Calculated properties

Q: What does DD-PBE0 on HSE06 geometries give for Zr on Hf's site next to Zr on Hf's site in monoclinic HfO2 (P21/c) (charge -1, spin 1/2, about C1 symmetry, nucleus: Hf with 7 O at 2.05 to 2.24 Å, 3.43 Å from the atom with the most spin) (remark: hardly checked against measurements for such a metal; the isotropic part lacks core polarization)?
A: The A_iso(¹⁷⁷Hf) is 16.2 MHz and the axial part (A∥ − A_iso)/2 of the ¹⁷⁷Hf hyperfine tensor is -0.74 MHz.